Calculated properties

When the (1 0 0) facet of Cd3STe2 (space group Imm2) (11.1 Å film) is calculated with hybrid DFT (HSE06), the average nearest-neighbor distance is 2.613 Å, the z_max − z_min of the slab's atomic positions is 9.539 Å and the shortest nearest-neighbor distance is 2.468 Å.

When the (11-20) facet of ordered Hg0.5Zn0.5S0.5Se0.5 (space group R3m) (4.0 Å film) is calculated with DFT (r2SCAN), the average nearest-neighbor distance is 2.355 Å, the z_max − z_min of the slab's atomic positions is 2.801 Å and the shortest nearest-neighbor distance is 2.248 Å.

When the (11-20) facet of CsO3Br (space group R3m) (16.1 Å film) is calculated with hybrid DFT (HSE06), the average nearest-neighbor distance is 1.952 Å, the z_max − z_min of the slab's atomic positions is 15.27 Å and the shortest nearest-neighbor distance is 1.639 Å.

When the (0 1 0) facet of SrSiO3 (space group Pna2_1) (11.3 Å film) is calculated with hybrid DFT (HSE06), the average nearest-neighbor distance is 1.765 Å, the z_max − z_min of the slab's atomic positions is 9.367 Å and the shortest nearest-neighbor distance is 1.577 Å.

When the (010) surface of TiCoAl4 (space group Amm2) (5.9 Å film) is calculated with DFT (r2SCAN), the average nearest-neighbor distance is 2.522 Å, the z_max − z_min of the slab's atomic positions is 4.354 Å and the shortest nearest-neighbor distance is 2.361 Å.

We ran DFT (r2SCAN) on the (0 0 1) facet of AgCuAu2Sn2 (space group Immm) (6.8 Å film) and found that its average nearest-neighbor distance is 2.827 Å, its z_max − z_min of the slab's atomic positions is 4.292 Å and its shortest nearest-neighbor distance is 2.757 Å.

When the (1 0 0) facet of Nb8V2Mo (space group C2/m) (22.6 Å film) is calculated with DFT (r2SCAN), the average nearest-neighbor distance is 2.697 Å, the z_max − z_min of the slab's atomic positions is 21.31 Å and the shortest nearest-neighbor distance is 2.435 Å.

We ran DFT (r2SCAN) on the (11-20) surface of MoSiC2 (space group R3m) (9.3 Å film) and found that its average nearest-neighbor distance is 1.894 Å, its z_max − z_min of the slab's atomic positions is 8.034 Å and its shortest nearest-neighbor distance is 1.801 Å.

We ran DFT (r2SCAN) on the (11-20) surface of La2PAs (space group R-3m) (8.5 Å film) and found that its average nearest-neighbor distance is 2.879 Å, its z_max − z_min of the slab's atomic positions is 6.419 Å and its shortest nearest-neighbor distance is 2.856 Å.

When the (1 0 1) facet of LuAu4 (space group I4/m) (10.5 Å film) is calculated with DFT (r2SCAN), the average nearest-neighbor distance is 2.885 Å, the z_max − z_min of the slab's atomic positions is 9.697 Å and the shortest nearest-neighbor distance is 2.834 Å.

We ran DFT (r2SCAN) on the (10-10) facet of Sc2InN (space group P6_3/mmc) (8.4 Å film) and found that its average nearest-neighbor distance is 2.408 Å, its z_max − z_min of the slab's atomic positions is 7.883 Å and its shortest nearest-neighbor distance is 2.124 Å.

We ran hybrid DFT (HSE06) on the (010) surface of BaSnS3 (space group Pnma) (7.9 Å film) and found that its average nearest-neighbor distance is 2.530 Å, its z_max − z_min of the slab's atomic positions is 7.105 Å and its shortest nearest-neighbor distance is 2.329 Å.

We ran DFT (r2SCAN) on the (101) surface of W4Rh5Zn (space group P4/mmm) (10.9 Å film) and found that its average nearest-neighbor distance is 2.621 Å, its z_max − z_min of the slab's atomic positions is 10.28 Å and its shortest nearest-neighbor distance is 2.536 Å.

When the (110) surface of NaCoF3 (space group Cmcm) (8.5 Å film) is calculated with hybrid DFT (HSE06), the average nearest-neighbor distance is 2.024 Å, the z_max − z_min of the slab's atomic positions is 7.815 Å and the shortest nearest-neighbor distance is 1.901 Å.

We ran hybrid DFT (HSE06) on the (11-20) surface of RbBS2 (space group R-3c) (7.9 Å film) and found that its average nearest-neighbor distance is 2.147 Å, its z_max − z_min of the slab's atomic positions is 6.897 Å and its shortest nearest-neighbor distance is 1.761 Å.

We ran DFT (r2SCAN) on the (10-10) facet of Ca3Mg4 (space group P6_3/m) (8.1 Å film) and found that its average nearest-neighbor distance is 3.225 Å, its z_max − z_min of the slab's atomic positions is 7.592 Å and its shortest nearest-neighbor distance is 3.031 Å.